According to RPBE, a Ga dangling bond (backed by two As and one O) near the interface of Al2O3 on cation-terminated In0.5Ga0.5As(001) (0.5 Å into the In0.5Ga0.5As from interface 1, the upper cation-terminated (001) face of In0.5Ga0.5As against Al2O3, total charge 0, reaction: among the atoms of Ga• + HCl, a step that breaks As-In, In-O, O-Al and Cl-H and forms In-O, In-Cl, Ga-H and Al-O) (remark: one path at one site in one model; an end point may not be fully relaxed; the reactants have a lower arrangement; not checked against measurements) has an energy of the initial state relative to the neutral dangling bond alone and HCl in the gas of 0.73 eV.